Computed values

r2SCAN meta-GGA gives neutral Vac_Ga in Ta5GaSi2 (I4/mcm, No. 140) (32-atom supercell, referenced to the pure elements) a formation enthalpy of 4.43 eV.
GGA-PBEsol predicts that Ca2PdAl3 (P6_3/mmc, No. 194) (remark: without LO-TO splitting) has a maximum zone-center phonon frequency (no LO-TO splitting) of 361 cm^-1.
HSE06 hybrid DFT gives neutral Cu_Sn (site 1 of 3) in Au2Cu3InSn6 (P-3m1, No. 164) (36-atom supercell, referenced to the pure elements) (remark: doubtful: it includes the strain energy of another functional's geometry) a formation enthalpy of 0.03 eV.
GGA-PBEsol predicts that Ga substituting for Si in NbNiSi (P4/nmm) (1 in 8) has a density of states N(E) averaged over approximately EF ± 0.4 eV of 0.699 states/eV per atom.
SOGGA gives neutral Se_i in SnGe4SSe4 (Cm, No. 8) (30-atom supercell, referenced to the pure elements) (remark: doubtful: it includes the strain energy of another functional's geometry) a formation enthalpy of 1.41 eV.
r2SCAN meta-GGA predicts that Sn_Ge in CoNi3GeSi3 (R3, No. 146) (1/4 substitution) has a ΔE_sub of 1.03 eV.
HISS predicts that a (100) slab of PtNi3Al4 (I4/mmm, No. 139) (t_film = 8.2 Å) has a density of states N(E) averaged over approximately EF ± 0.2 eV of 0.287 states/eV per atom.
GGA-PBEsol gives KLa2MnO5 (Immm, No. 71) a density of states N(E) averaged over approximately EF ± 0.4 eV of 0.191 states/eV per atom, a spin polarization ratio near the Fermi energy of 81.47 % and a largest atomic spin magnetic moment of 3.332 Bohr magnetons.
r2SCAN meta-GGA predicts that Sc_Sn in ilmenite-type zinc tin trioxide (R-3, No. 148) (x_Sc = 12.5%) has a lattice constant a of 5.292 Å, a lattice constant c of 14.03 Å, a mean dopant–neighbour distance over the 6 closest atoms of 2.123 Å and a volume change per atom of -0.468 %.
DFT-LDA gives FePt2 (P6_3/mmc, No. 194) (remark: doubtful: it includes the strain energy of another functional's geometry) a formation energy from the elements of -0.04 eV per atom.
r2SCAN meta-GGA predicts that a neutral Tl vacancy (site 1 of 2) in Tl2BiAsTe4 (P2/m) (32-atom cell) has a mean outward relaxation of the nearest neighbours around the defect of -0.019 Å and a largest displacement magnitude among host-lattice atoms of 0.415 Å.
GGA-PBEsol predicts that CdZnSiGeAs4 (I-4, No. 82) has a formation energy from the elements of -0.10 eV per atom.